Simulation summary

* hcp Ru [P6₃/mmc, no. 194], migration of the Mn_Ru–V_Ru pair, path: the lowest for long-range travel: DFT (PBEsol) migration energy 2.04 eV
* diffusion of the Si vacancy along the Σ11 (113)[1-10] symmetric tilt grain boundary in fluorite CoSi2: RPBE (remark: not checked against measurements) diffusion barrier along [11̄0] 1.29 eV, diffusion barrier along [332̄] 1.83 eV, lowest-direction migration energy relative to bulk -0.35 eV, migration barrier in the easiest direction minus the bulk's, plus the segregation energy -1.76 eV
* hexagonal La2O3 [P-3m1], N migration by the interstitial mechanism, path: the lowest for long-range travel within one plane, charge +3: DFT (r2SCAN) (remark: not checked against measurements) migration energy 0.55 eV, ΔV_m (> 0 if the migration barrier rises under compression) 1.2 Å^3, biaxial strain sensitivity of the activation energy for migration, (001) plane, tension positive 27 meV/%, min. dE_m/dε over orientations (uniaxial stress ∥ [100], tensile ε > 0) -3 meV/%, maximum strain derivative of the migration barrier over orientations, uniaxial stress along [100] (tensile strain positive) 11 meV/%
* Mo₂N [I4₁/amd, no. 141], migration of the Ta interstitial: PBEsol on r²SCAN geometries (remark: not checked against measurements; the host's order may not be its lowest; the perfect host can distort, which makes this less sure; the whole cell distorts, so it may depend on the cell's size; a lower, rearranged form of the interstitial may be missing; a lower path may be missing) diffusion barrier along [100] 1.04 eV, upper limit on the migration energy for diffusion in all three dimensions 1.60 eV, solution energy at the highest saddle point, relative to bulk Ta 7.14 eV, activation energy for migration as a true interstitial, with no stop on a host atom's site 1.34 eV
* TiAlN₂ [I4₁/amd, no. 141], migration of the Mn interstitial, an ordered alloy: PBEsol on r²SCAN geometries (remark: not checked against measurements) migration barrier in all three dimensions 0.66 eV, solution energy at the highest saddle point, relative to bulk Mn 8.00 eV
* TiN [Fm3̄m, no. 225], Cu diffusion by exchange with a vacancy, on N's site, paired with a vacancy of N: DFT (r2SCAN) (remark: not checked against measurements; activation energies built on it missed their lab check) migration barrier in all three dimensions 2.89 eV, E_saddle,max (solute hops) − E_min (solute–vacancy pair) 1.88 eV
* IrAl [Pm3̄m, no. 221], Al vacancy (VAl): DFT (r2SCAN) (remark: this method missed its lab check on diffusion in compounds) migration energy 2.50 eV
* Ta₄N₅ [I4/m, no. 87], migration of the Si interstitial: PBEsol on r²SCAN geometries (remark: not checked against measurements) migration barrier in all three dimensions 4.85 eV, solution energy at the highest saddle point, relative to bulk Si 6.93 eV
* PdSi [Pnma, no. 62], Pd on Si's site paired with one Si vacancy: DFT (PBEsol) (remark: the same calculation in r2SCAN missed its lab check on diffusion in compounds; a lower path may exist) energy barrier for migration in the a direction, E_m 1.25 eV, total activation enthalpy of diffusion along [100], ΔH_f + ΔH_m, at stoichiometry and 300 °C 3.99 eV, migration energy along a, referenced to the lowest-energy metastable state on the migration path 1.17 eV, migration barrier along c 1.19 eV, Q∥c (formation plus migration), stoichiometric crystal at 300 °C 3.93 eV, activation energy for c-axis migration, measured from the lowest-lying metastable configuration on the path 1.11 eV
* W₂N [I4₁/amd, no. 141], migration of the Al interstitial: DFT (r2SCAN) (remark: not checked against measurements; the host's order may not be its lowest; the ideal crystal is unstable in this method; a lower, wholly distorted structure isn't counted) migration barrier in all three dimensions 1.34 eV, solution energy at the highest saddle point, relative to bulk Al 7.68 eV, energy of the true interstitial relative to the lowest-energy configuration, in which it occupies a host site 0.48 eV, activation energy for migration as a true interstitial, with no stop on a host atom's site 0.86 eV
* NbC [Fm3̄m, no. 225], migration of the W interstitial: PBEsol on r²SCAN geometries (remark: not checked against measurements; the ideal crystal is unstable in this method) migration barrier in all three dimensions 0.31 eV, solution energy at the highest saddle point, relative to bulk W 10.72 eV
* TiB2 [P6/mmm], Ag migration by the vacancy mechanism, on Ti's site, paired with a vacancy of Ti: DFT (r2SCAN) (remark: not checked against measurements; activation energies built on it missed their lab check) activation energy for migration within the (001) plane 5.19 eV, upper limit on the migration energy for diffusion in all three dimensions 8.83 eV, E_saddle,max (solute hops) − E_min (solute–vacancy pair) 1.08 eV
* MoSi₂ [I4/mmm, no. 139], Ni diffusion by exchange with a vacancy, on Si's site, paired with a vacancy of Si: PBEsol on r²SCAN geometries (remark: not checked against measurements; activation energies built on it missed their lab check) activation energy for migration within the (001) plane 0.30 eV, upper limit on the migration energy for diffusion in all three dimensions 2.12 eV, E_saddle,max (solute hops) − E_min (solute–vacancy pair) 0.18 eV
* diffusion of the interstitial O in bulk θ-CuAl2: RPBE (remark: not checked against measurements) E_m 1.07 eV
* TiSi₂ [Fddd, no. 70], Zn diffusion by exchange with a vacancy, on Si's site, paired with a vacancy of Si, axes a < b < c: DFT (r2SCAN) (remark: not checked against measurements; activation energies built on it missed their lab check) activation energy for migration within the (001) plane 0.86 eV, upper limit on the migration energy for diffusion in all three dimensions 0.91 eV, E_saddle,max (solute hops) − E_min (solute–vacancy pair) 0.82 eV
* NiSi [Pnma, no. 62], Ti diffusion by exchange with a vacancy, on Ni's site, paired with a vacancy of Ni, axes b < a < c: optB86b-vdW on r²SCAN geometries (remark: not checked against measurements; an upper bound; activation energies built on it missed their lab check) diffusion barrier along [010] 2.08 eV, upper limit on the migration energy for diffusion in all three dimensions 2.53 eV, E_saddle,max (solute hops) − E_min (solute–vacancy pair) 0.87 eV